Computed values

Q: What does LAK on r2SCAN geometries give for a Ga atom (bonded to 5 O; 2.85 Å from the defect) at an O vacancy (charge +2; the missing O was bonded to 2 In and 2 Zn; nearest metals Zn at 2.2 Å, Zn at 2.4 Å, In at 2.5 Å, In at 2.7 Å and Ga at 2.9 Å) in amorphous In-Ga-Zn oxide (In:Ga:Zn = 2:1:1) (remark: such values missed their lab check; a learned potential made the glass; includes a lasting rearrangement of the glass; the sign means little, as η is near 1)?
A: The ⁷¹Ga QCC (C_Q) is 10.1 MHz.

Task: estimate the ωB97X-D3(BJ) result for gaseous PhNMe2⁺ (doublet, cation of: N,N-dimethylaniline).
Answer: zero-point vibrational energy (ZPVE) 4.768 eV

Task: estimate the HSE06 at r2SCAN's lattice result for a C-for-Al substitution in α-Al2O3 (charge +1, C3 symmetry, local vibrational mode: the 2nd highest of 2, mostly of atoms other than the defect's C) (remark: its lab check passed, but had no case like this).
Answer: harmonic frequency ω 1074 cm⁻¹

Q: What does PBEsol (partly with r2SCAN force constants) + T-matrix and Boltzmann transport give for a Zr-for-Ge substitution in zinc-blende Ge0.5Si0.5 (ordered host, charge-neutral defect with zirconium relaxed off-center, defect density 1E20/cm³) (remark: the same calculation in r2SCAN missed its lab check; from a small supercell, whose images affect the defect strongly; the real, disordered material conducts heat much less well)?
A: The phonon thermal conductivity degradation (T = 300 K) is 64 % and the defect-induced thermal resistivity at 300 K is 17 m K/kW.

Q: What does DFT-r2SCAN give for an O atom (bonded to 2 In and 2 Zn; 3.29 Å from the defect) at interstitial H (charge -1; as a hydroxyl; nearest metals Ga at 2.4 Å, Zn at 2.5 Å, In at 2.5 Å, Zn at 3.0 Å and In at 3.0 Å) in amorphous InGaZnO4 of low density (4.75 g/cm³) (remark: such values missed their lab check; a learned potential made the glass; it may ionize in a larger cell; metals trap two of the electrons, and in HSE06 such forms are almost never as stable as charge +1)?
A: The ¹⁷O NMR quadrupolar coupling parameter C_Q is 2.80 MHz and the EFG asymmetry parameter η is 0.48.

Q: What does DFT (LDA) give for Lu-doped wurtzite GaN with Lu on 41.7% of cation sites (single-domain, fully relaxed Ga28Lu20N48 supercell, one special quasi-random structure) (remark: not checked against measurements)?
A: The elastic stiffness coefficient c11 (Voigt notation) is 249 GPa, the elastic stiffness coefficient c12 (Voigt notation) is 135 GPa, the elastic stiffness coefficient c13 (Voigt notation) is 128 GPa, the elastic stiffness coefficient c33 (Voigt notation) is 199 GPa and the elastic stiffness coefficient c44 (Voigt notation) is 66 GPa.

Q: What does DFT-PBEsol give for the step edge parallel to [011] between (100) terraces of cubic Al in Fm-3m, cubic (vicinal (11 -1 1), 15.6 Å terraces, step height 1 ML, no reconstruction, Al site with CN = 10 for r_cut = 3.41 Å)?
A: The atomic shift from the bulk-truncated position perpendicular to the vicinal plane (positive toward the vacuum) is 0.10 angstrom and the average relative bond-length change Δd/d_bulk is 0.8 %.

Q: What does RPBE give for diffusion of the Si self-interstitial along the (114)[1-10] symmetric tilt grain boundary in C11b WSi2 (remark: not checked against measurements)?
A: The E_segr vs the same defect in bulk WSi2 (<0 = bound) is -3.88 eV.

Q: What does DD-RSH-CAM give for a C-for-O substitution in corundum-type Ga2O3?
A: The d_min(C–O), q = +4 is 1.31 angstrom, the C off-site displacement, q = +4 is 1.53 angstrom, the d_min(C–O), q = +2 is 1.46 angstrom, the C off-site displacement, q = +2 is 1.19 angstrom, the d_min(C–Ga), q = -1 is 1.94 angstrom and the C off-site displacement, q = -1 is 0.02 angstrom.

Task: estimate the ωB97X-D3(BJ) result for gaseous PH(CF3)⁻ (singlet, anion of: hydrido(trifluoromethyl)phosphorus).
Answer: Hirshfeld charge q(P) -0.53 e, Hirshfeld charge q(H) -0.07 e and Hirshfeld (stockholder) charge of the trifluoromethyl moiety -0.40 e

Task: estimate the DFT-r2SCAN result for P21/m AuAl(010) with a flat, clean surface (primitive surface cell, cell with β = 92°).
Answer: Δd12 -12.4 %

Q: What does r2SCAN+rVV10 give for a free-standing (0001) film of 3 cation layers cut from wurtzite (P63mc) ZnO (bare, faces named by its polarization as cut) (remark: not checked against measurements; the film left that phase as it relaxed, and what it became depends on the search)?
A: The ECN of cation layer 1 from the P+ surface is 3.1, the ECN of cation layer 2 from the P+ surface is 3.1 and the ECN of cation layer 3 from the P+ surface is 3.1.

Task: estimate the DFT-PBEsol result for Lu-doped antipolar orthorhombic Pbca HfO2 with 6.25% Lu on the cation sites and 1.56% charge-compensating O vacancies on the O sites (stress-free, Hf30Lu2O63 SQS supercell, one configuration) (remark: not checked against measurements).
Answer: energy relative to the polar orthorhombic Pca2_1 phase -12.6 meV per formula unit

Task: estimate the harmonic transition-state theory on rev-vdW-DF2 result for the reaction cyclo[C(C(CH3)2)CH(O)CHC(CH2)CHCH]* + O* → cyclo[C(C(CH2)(CH3))CH(O)CHC(CH2)CHCH]* + OH* on Ru(0001) (remark: this method missed its lab check on barriers).
Answer: log10(kf/s⁻¹) at 200 °C, per site at unit coverages 3.8, log10(kf/s⁻¹) at 300 °C, per site at unit coverages 5.4, log10(kf/s⁻¹) at 400 °C, per site at unit coverages 6.6 and log10 kb (s⁻¹ per site, unit coverages) at 300 °C 4.8

Q: What does r2SCAN+rVV10 give for the reaction BH3(g) → BH2* + H* (dissociative adsorption) at the two atoms of one dimer (bare Si and bare Si) on clean strained-Si (001) surface (2×1, +1.5% in-plane strain) (2.44 nm² surface cell) (remark: this method missed its lab check on barriers)?
A: The activation barrier from the adsorbed state is 0.08 eV, the transition-state energy relative to the separated reactants is -2.15 eV and the Ea,rev is 0.03 eV.

Task: estimate the ωB97X-D3(BJ) result for the transition state of the gas-phase reaction Hf(N(CH3)2)3Cp + cyclo[NHSiH2NHSiH2] → Hf(cyclo[NSiH2NHSiH2])(N(CH3)2)2Cp + HN(CH3)2 (singlet path; second reactant: a molecular model of a silazane ring of two Si; surface modeled: silicon nitride).
Answer: magnitude of the imaginary wavenumber 886 cm⁻¹, r_Hf–H (extra reactant–reactant bond) 2.29 angstrom, Hf-H Mayer bond order (extra bond between the reactants) 0.13 and Hirshfeld charge of the first reactant fragment 0.09 e

Task: estimate the DFT-r2SCAN result for an O atom (bonded to 1 In and 3 Zn; 2.78 Å from the defect) at an O vacancy holding two H (charge 0; as two H on metals; the missing O was bonded to 1 In and 3 Zn; nearest metals Zn at 2.0 Å, Zn at 2.1 Å, In at 2.4 Å, Zn at 2.6 Å and Zn at 2.6 Å) in amorphous InZnO_x (In/Zn = 1/5) (remark: such values missed their lab check; a learned potential made the glass).
Answer: ¹⁷O NMR quadrupolar coupling parameter C_Q 3.18 MHz and EFG asymmetry parameter η 0.55

Task: estimate the rev-vdW-DF2 result for the reaction CNH* → CN* + H* on Al-terminated θ-CuAl2(001) (remark: the surface itself rearranges).
Answer: N-H bond length in the transition state (breaking bond) 1.52 angstrom, transition-state imaginary-mode wavenumber with immobile slab atoms, sign dropped 1101 cm⁻¹, q_Bader(ads) at the TS -2.06 e and ZPE correction to Ea,fwd -0.19 eV

Task: estimate the ωB97M-V//ωB97X-D3(BJ) result for the gas-phase dissociation (CF3)2CHOH⁺ → (CF3)2COH + H⁺ (parent molecule: hexafluoroisopropanol) (remark: not checked against measurements).
Answer: dissociation energy (T = 0 K) 6.16 eV

Q: What does r2SCAN+rVV10 on rescaled PBEsol geometries give for the (223) surface of CoSi2 (fluorite structure, unreconstructed, terrace ending in a whole Si-Co-Si layer, vicinal to (111), second lowest-energy edge termination in PBEsol at midway chemical potentials, whose least coordinated atom is Si with 5 neighbours, stoichiometric) (remark: not checked against measurements)?
A: The electron work function is 5.06 eV.

Q: What does LC-ωPBE-D3(BJ)/SMD//B3LYP-D4 give for Si–C bond cleavage by aqueous OH⁻ in the low-k organosilicate cluster model SiF3-CH3 (1 further explicit water, etchant at 1 mol/L, associative path) (remark: this method missed its lab check; with so few waters the separated reactants lie too high, so the etchant seems too reactive)?
A: The complexation free energy at 25 °C (reactant complex minus separated reactants) is 32.0 kJ/mol, the Gibbs free energy of the first transition state (Si-O bond formation and H transfer) relative to the separated reactants at 25 °C is 36.2 kJ/mol, the Gibbs free energy of the intermediate (adduct) relative to the separated reactants at 25 °C is -72.9 kJ/mol, the Gibbs energy of the second transition state relative to the separated reactants (Si-O forms, Si-C breaks and H transfer, 25 °C) is 72.0 kJ/mol and the Gibbs free energy of the product complex relative to the separated reactants at 25 °C is -174.0 kJ/mol.

Task: estimate the r2SCAN+rVV10 result for the surface obtained from bare monoclinic HfO2(-111) by removing 3.1 O per nm² and filling the vacated sites with S (1.31 nm² surface cell) (remark: from a provisional projection).
Answer: ICOHP(S-Hf), mean for added S bonded to 3 Hf -3.86 eV and avg. S-Hf bond order from ICOBI, added S on 3 Hf 0.66

Task: estimate the DFT-r2SCAN result for an In atom (bonded to 4 O and 1 H; to 4 O without the defect; 1.92 Å from the defect) at interstitial H (charge -1; as H on metal; nearest metals In at 1.9 Å, In at 1.9 Å, Zn at 2.8 Å, Zn at 2.9 Å and In at 3.1 Å) in amorphous InZnO_x (In/Zn = 5/1) (remark: not checked against measurements; a learned potential made the glass; usually not the lowest form at this charge; includes a lasting rearrangement of the glass; without the cell's charged background, about 0.2 eV higher per unit of positive charge; with the core hole its sign may differ).
Answer: initial-state contribution to the In 1s binding energy shift from the average over In atoms in the defect-free film 0.07 eV and initial-state ΔBE(In 1s) vs. the same atom without the defect -0.08 eV

Q: What does HSE06 on r2SCAN geometries give for an O atom (bonded to 3 In and 1 Zn at 2.01 to 2.23 Å) in amorphous InZnO_x (In/Zn = 2/1) (pristine structure from quench run 2) (remark: such values missed their lab check; a learned potential made the glass)?
A: The ¹⁷O NMR quadrupolar coupling parameter C_Q is -2.09 MHz.